Computed values

Calculations on polar orthorhombic (Pca21) Hf0.5Zr0.5O2 with In on 12.5% of the cation sites and compensating vacancies on 3.12% of the O sites (zero stress, one Hf14Zr14In4O62 special quasirandom structure (SQS)) with DFT-PBEsol yield a mean static k value at fixed strain of 27.4, a clamped static relative permittivity along a (long axis) of 20.9, an ε22^S (static) of 26.8 and a static relative permittivity εr along the polar c-axis at constant strain of 34.5.

With DLPNO-CCSD(T)/CBS//B3LYP-D4 plus ωB97M-V/SMD solvation, we obtain for the aqueous cleavage of the Si-Cl bond of Si(OSiH3)(OH)2-Cl (a cluster model of SiO2 with leftover Cl) by acid hydrolysis with H3O⁺ (3 additional explicit H₂O, etchant at 1 mol L⁻¹, associative reaction path) (remark: this method missed its lab check; probably too high, as the hydronium must stay beside the bond) an activation free energy at 25 °C (largest rise from the reactants or any earlier minimum) of 72.0 kJ/mol and a log10 of the Eyring rate constant per bond (s⁻¹) at 25 °C and 1 M etchant of 0.2.

With r²SCAN ΔSCF, we obtain for an O atom (neighbours Ga at 1.88 Å (which has 4 O), Ga at 1.90 Å (5 O), In at 2.10 Å (5 O)) in a-InGaZnO4 model prepared by cooling at 3 K/ps (quenched sample no. 5, free of defects) (remark: not checked against measurements; a learned potential made the glass) an EB(O 1s) − ⟨EB(O 1s, defect-free film)⟩ of 0.18 eV.

With LAK on r²SCAN geometries, we obtain for heavily nitrogen-doped 3C-SiC (F-43m, doping concentration 3.0×10²¹ cm⁻³, 6.25% Si-site substitution) (ordered doping, neutral 3m-symmetry centers, lattice parameters constrained to undoped r2SCAN values, excluding spin-orbit coupling) (remark: not checked against measurements; one dopant per cell can't show mixed charge states) a number of mobile carriers per dopant in the bands of the host of 0.00.

With ωB97M-V//ωB97X-D3(BJ), we obtain for the gas-phase release of a singly charged bromine cation from MnBr(CO)4⁺ to form Mn(CO)4 (remark: not checked against measurements; far from the other functionals; a ground state's spin is unsure) a D(0 K) of 7.84 eV.

Calculations on an ordered monolayer of the amine C8H19N (R-NH2 → RNH2*, R = octyl) on bare Co(0001) substrate (packing density 3.81 molecules/nm², 1 per supercell) with rev-vdW-DF2 (remark: this kind of calculation missed its lab check; such changes were mostly too negative) yield a work function change upon coating of -2.59 eV.

Calculations on interstitial F (F_i) in hexagonal close-packed Ru (at the energy minimum of the migration path) with DFT-PBEsol (remark: this method missed its lab check) yield a minimum principal component of the elastic dipole tensor (positive = expansive) of 24.0 eV, an intermediate principal elastic dipole component (sign convention: positive = expansive) of 24.0 eV and a largest principal value of the elastic dipole tensor (positive for lattice expansion) of 37.8 eV.

With r²SCAN+rVV10, we obtain for polar orthorhombic (Pca21) ZrO2 with Ge on 6.25% of the cation sites, with the dopants filling adjacent cation planes in turn, normal to the polar phase's b axis (stress-free, Zr30Ge2O64 cell) a volume per cation of 33.87 Å3 and a mean polar shift of the anions from ideal fluorite positions of 0.228 Å.

With PBE0-D3(BJ)//ωB97X-D3(BJ), we obtain for the gas-phase ion-pair dissociation e⁻ + PtOF → PtO⁺ + F⁻ + e⁻ (remark: not checked against measurements; a ground state's spin is unsure) a thermodynamic threshold energy at 0 K of 10.47 eV.

With ωB97M-V//r²SCAN+rVV10, we obtain for the reaction Ti* + MoF6(g) → [1 Mo in Ti's place, with 2 F adsorbed]* + TiF4(g) at a top Ti atom (originally bonded to 5 O) on bare rutile TiO2(110) (1.15 nm² cell) (remark: not checked against measurements; sensitive to the slab's thickness) a conversion reaction energy of -2.73 eV.

With HSE06 (partly with r²SCAN force constants) + T-matrix and Boltzmann transport, we obtain for substitutional Se on the C site (SeC) in 4H-SiC (4H, C h-site, charge state 0, defect density 1e20 cm-3, isotropic average) (remark: the same calculation in r2SCAN missed its lab check; from a small supercell, whose images affect the defect strongly) a κ_lat at room temperature with the defects modeled as pure mass disorder of 202 W/m-K and a phonon thermal conductivity at room temperature with defect-induced force-constant changes but no mass difference of 288 W/m-K.

Calculations on the reaction O-H* + Ti(NMe2)4 → O-Ti(NMe2)3* + HNMe2 (Ti(NMe2)4 = tetrakis(dimethylamido)titanium) at a full inhibitor layer of acetic acid (bound by AcOH + OH* → C2H3O2* + H2O; 3.4 per nm²) on amorphous SiO2 surface with an OH density of 4.1 nm⁻² (1.45 nm² slab cell, gas phase at 10 Pa) with transition-state theory on HSE06-D3(BJ)//r²SCAN+rVV10 (remark: not checked against measurements; from a constrained structure, not a true saddle; one patch of a glass that a learned potential made; the slab has a lower form; with estimated vibrations) yield a log10 of the site-normalized net reaction rate in s⁻¹ at 150 °C, with competing channels neglected of -11.9, a log10 of the site-normalized net reaction rate in s⁻¹ at 250 °C, with competing channels neglected of -10.6 and a log10 of the site-normalized net reaction rate in s⁻¹ at 350 °C, with competing channels neglected of -9.7.

Calculations on the gas-phase dissociation Mo(MeCp)(CO)⁺ → Mo(MeCp) + CO⁺ with ωB97M-V//ωB97X-D3(BJ) (remark: not checked against measurements) yield a D(0 K) of 10.14 eV.

With CCSD(T)//ωB97X-D3(BJ), we obtain for the gas-phase dissociative electron attachment e⁻ + Ta(NEt2) → Ta + NEt2⁻ (remark: not checked against measurements; an atom's spin-orbit lowering may be too small) a thermodynamic threshold energy at 0 K of 2.80 eV.

Calculations on the second transition state (TS2) in the mechanism by which HF cleaves the Si–N bond of Si(NH2)3-N(CH3)SiH3 (a cluster representing SiCN) in water (3 further explicit waters, etchant at 1 mol/L, associative path; at this point: H transfer) with B3LYP-D4/C-PCM yield a Si(central)–N(leaving) bond length of 1.851 Å and an imaginary frequency (absolute value) of 465 cm^-1.

With PBE0-D3(BJ)//ωB97X-D3(BJ), we obtain for the gas-phase dissociation CoCp(NH3) → Co(NH3) + Cp (remark: not checked against measurements; a ground state's spin is unsure) a dissociation energy at 0 K of 3.38 eV.

With r²SCAN+rVV10, we obtain for Ce-doped monoclinic HfO2 (P21/c) with 6.25% of cation sites substituted (+1% biaxial strain relative to the polar phase's (111) plane, lowest-energy orientation for this phase, one Hf30Ce2O64 SQS cell) (remark: not checked against measurements; the monoclinic phase is strongly distorted) a mean static k value at fixed strain of 36.0, a low-frequency clamped dielectric constant normal to the film, long axis at about 55° and twofold axis at about 55° to the normal, normal within its acute angle of 24.5, an orientationally averaged ε∞ of 4.69, a lowest principal static dielectric constant at constant strain of 17.0, a middle principal static relative permittivity at fixed strain of 25.6 and a largest eigenvalue of the static dielectric tensor at fixed strain of 65.4.

With rev-vdW-DF2, we obtain for SiF3 adsorbed on Mo/Si-terminated tetragonal MoSi2(110) a nearest-neighbour Si_ads–Mo_surf distance of 2.54 Å and a d(F–Si) in the adsorbate of 1.62 Å.

Calculations on the gas-phase reaction ZrCp(NMe2)3 → ZrCpH(NMe2)2 + MeN=CH2 with ωB97M(2)//PBE0-D3(BJ) (remark: not checked against measurements) yield a ΔH‡ (298 K), one step of 184.4 kJ/mol.

With HSE06 + transition-state theory with a kT/h prefactor, we obtain for an As dangling bond (backed by two Ga and one As) near the interface of Al2O3 on As-terminated GaAs(001) (1.2 Å into the GaAs from interface 1, the upper As-terminated (001) face of GaAs against Al2O3, total charge 0, reaction: As• + H2 → As-H + H) (remark: one path at one site in one model; the dangling bond's spin starts on another atom; a route with other bond changes is lower; the released atom ends up bonded, not free; not checked against measurements) a common logarithm of the forward rate coefficient in s⁻¹, with zero-point correction, at 125 °C of 4.9, a common logarithm of the forward rate coefficient in s⁻¹, with zero-point correction, at 400 °C of 8.4, a log10 k_−1 (k_−1 in s⁻¹, reverse step, ZPE-corrected) at 125 °C of 6.6 and a log10 k_−1 (k_−1 in s⁻¹, reverse step, ZPE-corrected) at 400 °C of 9.4.

Calculations on Mn on Mo's site beside a vacancy of Te in free-standing monolayer 2H-MoTe2 with rev-vdW-DF2 (remark: not checked against measurements) yield a formation energy when neutral (from α-Mn, bcc Mo and solid Te) of 3.11 eV.

Calculations on the etch step Cl(g) → Cl (on the site's own Si), with the surface's Si-Si and Si-Si (the named bond) parted (the first reaction of Cl• near the Si-Si back bond of (*Si)2SiCl2; once the site has reacted with 1 Cl2) on Si(111) covered by 1 ML Cl (one per top Si atom) (simulation cell with a 1.15 nm² cross-section parallel to the surface) with transition-state theory on RPBE//r²SCAN+rVV10 (remark: r2SCAN+rVV10 missed its lab check on barriers; an adsorbed atom starts beneath the surface; another bond may react more easily; includes the strain of a crowded layer; semilocal DFT tends to lower or remove radicals' barriers) yield a common logarithm of the elementary-step rate constant in s⁻¹ at 25 °C, referenced to the adsorbed state of 2.8 and a common logarithm of the elementary-step rate constant in s⁻¹ at 250 °C, referenced to the adsorbed state of 6.8.

With r²SCAN+rVV10, we obtain for antipolar orthorhombic (Pbca) Hf0.5Zr0.5O2 with Ga on 6.25% of the cation sites and compensating vacancies on 1.56% of the O sites (clamped to the polar phase's (001) plane at +2% biaxial strain, in its own lowest orientation, one quasi-random Hf15Zr15Ga2O63 cell) a volume per cation of 33.76 Å3 and a σ∥ (mean in-plane stress, tensile positive) of 7.3 GPa.

With B2GP-PLYP-D3(BJ)//ωB97X-D3(BJ), we obtain for the gas-phase dissociative electron attachment e⁻ + AuO → Au⁻ + O (remark: not checked against measurements; includes a large, rough spin-orbit shift) a thermodynamic threshold energy at 0 K of -0.09 eV.

Calculations on Sr-substituted m-phase ZrO2 (P21/c) with a Sr cation fraction of 3.12% and a compensating O-vacancy fraction of 1.56% (+1% biaxial strain relative to the polar phase's (111) plane, lowest-energy orientation for this phase, one Zr31SrO63 SQS cell) with DFT (r2SCAN) (remark: not checked against measurements) yield a smallest of the three pseudocubic lattice parameters of 4.976 Å, an intermediate pseudocubic lattice constant of 5.144 Å and a longest pseudocubic lattice constant of 5.338 Å.

With r²SCAN+rVV10, we obtain for tetragonal (P42/nmc) Hf0.5Zr0.5O2 with La on 6.25% of the cation sites and Ta on 6.25% of the cation sites (clamped to the polar phase's (001) plane at -2% biaxial strain, in its own lowest orientation, one quasi-random Hf14Zr14La2Ta2O64 cell) an ECN of Ta of 4.7, a mean bond length at Ta sites of 1.942 Å, an ECN of O of 3.2 and a mean bond length at O sites of 2.134 Å.

With DFT (r2SCAN), we obtain for an N vacancy near the interface of Si3N4 on the polar faces of GaN (3.9 Å into the GaN from interface 1, the Ga face, (0001), of GaN against Si3N4, at a site bonded to 4 Ga, Fermi level at the VBM of GaN, against N2 molecules) (remark: one site in one model; not checked against measurements) an E_f (q = +3) of 1.94 eV, an E_f (q = +2) of 1.87 eV, an E_f (q = +1) of 1.78 eV, an E_f (q = 0) of 3.94 eV and an E_f (q = -1) of 6.45 eV.

Calculations on Al- and W-codoped o-Hf0.5Zr0.5O2 (Pca2₁), Al at 6.25% and W at 3.12% of the cation sublattice (σ = 0, Zr15Hf14Al2WO64 SQS (one configuration), monodomain, direction 1 = longest axis, direction 3 = +P defined from the fluorite structure) with r²SCAN+rVV10 (remark: not checked against measurements) yield a stiffness coefficient C44 of 86 GPa, a stiffness coefficient C55 of 76 GPa and a stiffness coefficient C66 of 117 GPa.

Calculations on Sn–O bond cleavage in Sn(CH3)(OH)2-OSn(OH)2CH3 (tin-oxo photoresist cluster model) by HCl in aqueous solution (3 additional explicit water molecules, 1 M preassociated etchant, incoming ligand binds to the metal first) with ωB97M-V/SMD//B3LYP-D4 (remark: this method missed its lab check; the metal has fewer neighbors than in many solids, so may react far more easily than its film; the metal may hold too few waters; ωB97M-V's barriers on metals are below measured ones; forms with a further bridge, which can be much lower, were left out) yield a gas-phase electronic energy term in the Gibbs free energy barrier ΔG‡ at 25 °C of 19.4 kJ/mol, a ΔΔG‡_solv (continuum model, 25 °C) of 16.4 kJ/mol, a ΔZPE‡ at 25 °C of -6.4 kJ/mol, a thermal enthalpy part of the Gibbs energy barrier at 25 °C of -2.7 kJ/mol and an entropic barrier −TΔS‡ at 25 °C of 5.2 kJ/mol.

Calculations on intact adsorbed hexafluorobutadiene on hydroxylated monoclinic HfO2(-111), with 2.3 terminal OH and 2.3 bridging OH per nm² (coverage 0.76 per nm²) with r²SCAN on r²SCAN+rVV10 geometries (remark: a bond of the surface opens) yield a vacuum-level shift upon adsorption (vs. the adsorbate-free surface) of 0.60 eV.

Calculations on the gas-phase dissociative electron attachment e⁻ + Sn(iPr)(NMe2)2 → Sn(iPr)(NMe2) + NMe2⁻ with r²SCAN-D4//ωB97X-D3(BJ) (remark: not checked against measurements) yield a thermodynamic threshold energy at 0 K of 0.70 eV.

Calculations on an O atom (bonded to 1 In, 1 Ga and 2 Zn; 3.80 Å from the defect) at interstitial H (charge +1; as a hydroxyl; nearest metals Zn at 2.3 Å, Zn at 2.6 Å, Zn at 2.7 Å, In at 2.8 Å and In at 2.8 Å) in amorphous In-Ga-Zn oxide (In:Ga:Zn = 4:2:3) with DFT (r2SCAN) (remark: not checked against measurements; a learned potential made the glass; without the cell's charged background, about 0.2 eV higher per unit of positive charge; with the core hole its sign may differ) yield an initial-state ΔBE(O 1s) vs. the O mean in the defect-free film of 1.07 eV and an initial-state O 1s core-level binding energy shift relative to the same atom in the defect-free structure of 0.22 eV.